compound  symmetry  case  theory  result
FeMn3Ni3  R3m  +1.6% uniaxial strain along [0001]  PET-MAD-S 1.6 (machine-learned potential)  strain-induced change in total energy 3.630 meV per atom; stress along the uniaxial loading direction (positive for tension) 6.862 GPa
VNbI₆  P3̄1m  -0.75% [112̄0] uniaxial strain  rev-vdW-DF2  density of states N(E) averaged over approximately EF ± 0.2 eV 0.644 states/eV per atom; degree of spin polarisation around EF 70.97 %; largest on-site spin moment 2.111 μ_B
Li₈Ni  I4/mmm  -  DFT-PBEsol  volume per atom 16.6 Å3/atom
C₁₀H₁₄MgN₄O₈  P1̄  2 GPa  r²SCAN+D3(BJ)  computed Eg (direct) 3.481 eV